rev-vdW-DF2 gives the band of the symmetric Si-H stretch of SiH2 bonded to I and O (one mode per cell) at the reacting site after the step O-H* + SiH2I2 → O-SiH2I* + HI on α-cristobalite SiO2(101) with 4.9 single silanols per nm² (1.6 nm² cell) (remark: not checked against measurements; the product may have lower forms) an IR intensity per cell with the field normal to the surface of 5.5 km/mol.

DFT-PBEsol predicts that the band of the scissor of SiH2 bonded to Ge and Si (one mode per cell) at the reacting site after the step Si2H6(g) → Si2H5* + H* (at the two atoms of one dimer (bare Si and bare Ge)) on otherwise H-terminated Si(001)-2×1 (2.4 nm² supercell) (remark: not checked against measurements; the product may have lower forms; rough, from few k-points) has an absolute IR intensity A per cell (E ∥ surface, both directions summed) of 6.9 km/mol.